lead sulfide (space group #62) was studied in r2SCAN+rVV10, where its density-of-states mass m$_{d}$* for holes equals 0.73 m_e, its N$_{V}$ (300 K) equals 1.6e+19 cm⁻³ and its energy separation ΔE to the next valence band equals 0.12 eV.
Within r2SCAN with spin–orbit coupling, La(OH)Br2 (space group P21/m) is found to have a valence-band split-off energy of 0.49 eV, an energy separation of the spin-split valence bands of 0.00 meV, a k-linear spin-splitting coefficient of the valence band of 0.00 eV Å, a conduction-band spin splitting Δ$_{c}$ of 0.00 meV and a CB spin-splitting coefficient α of 0.00 eV Å.